Compound; Space group; Case; Theory; E_vac − E_F [eV]
tungsten silicide W₃Si₄; I4/mmm, #139; (112) surface plane; r2SCAN+rVV10; 4.31
Nb-Zn-Al compound NbZn₂Al; P4/mmm, #123; (111) surface plane; r²SCAN; 4.58
La-Cu-Ga compound La₂Cu₅Ga₃; Ibam, #72; (321) surface plane; r²SCAN; 3.82
scandium tantalum carbide Sc₂TaC₃; Immm, #71; (010) surface plane; r²SCAN; 4.25